First-principles data

Y2MnFeO6 [P21/c] by DFT-r2SCAN -> largest atomic moment 3.83 μB, magnetisation 0.41 T, lead of parallel spins over the best other order -106 meV per magnetic atom
Tl5Ag2Na5 [R-3m] by Meep, on r²SCAN -> wire grid's extinction ratio at 365 nm 19.5 dB, wire grid's transmittance at 365 nm 65 %
Fe2ZnCu6Pb3S12 [I-4] by DFT-r2SCAN -> energy of formation -0.4 eV/atom
FeRh6B3 [Cm] by DFT-r2SCAN -> volume 11 Å³/atom
NiTeO4 [P2_1/c] by DFT-HSE06 (remark: without scattering by spins) -> lattice thermal conductivity along a at 300 K by the Boltzmann equation in HSE06 14.98 W/(m K), lattice thermal conductivity along b at 300 K by the Boltzmann equation in HSE06 16.88 W/(m K), lattice thermal conductivity along c at 300 K by the Boltzmann equation in HSE06 24.70 W/(m K), mean lattice thermal conductivity with one isotope of each element at 300 K by the Boltzmann equation in HSE06 19.97 W/(m K), lattice thermal conductivity in its best direction at 300 K by the Boltzmann equation in HSE06 26.54 W/(m K)
K2Te [Fm-3m] by DFT-HSE06 -> calculated least direct gap 3.05 eV
pseudobrookite Ti2CoO5 by r²SCAN+U -> free path beyond which half of the heat is carried at 300 K by the Boltzmann equation in r2SCAN+U 56.6 nm, share of the heat-carrying phonons' scattering that is by four-phonon collisions at 300 K by the Boltzmann equation in r2SCAN+U 8.1 %, rise in the lattice thermal conductivity in r2SCAN+U at 300 K with one isotope of each element 0.2 %
GaFe4Mn [P-1] by DFT-r2SCAN -> volume 13 Å³/atom
Ga3Ba3N5 [C2/c], temperature: 300, mass of: Ba, mass: 226.0 by Boltzmann equation in r²SCAN, with Ba's mass set to 226 -> mean width of the phonons, as a share of their frequency, at 300 K by the Boltzmann equation in r2SCAN, with one element's mass changed 2.20 %, share of the lattice thermal conductivity that is tunnelling between modes at 300 K by the Boltzmann equation in r2SCAN, with one element's mass changed 23.61 %, share of the heat-carrying phonons' scattering that is by four-phonon collisions at 300 K by the Boltzmann equation in r2SCAN, with one element's mass changed 8.4 %, free path beyond which half of the heat is carried at 300 K by the Boltzmann equation in r2SCAN, with one element's mass changed 7.0 nm
ScAu [Pm-3m], (111) surface by r²SCAN+rVV10 -> surface energy 1.6 J/m2
AuHgTeF [P2_1/m] by an optimally tuned hybrid (PBE-based) -> tuned share of exact exchange at short range 27.8 %, spread of the Wannier function that it's tuned on 3.45 Å²
Cu5Li2Si4O14 [P-1] by r²SCAN+U -> net moment 0.0 μB/atom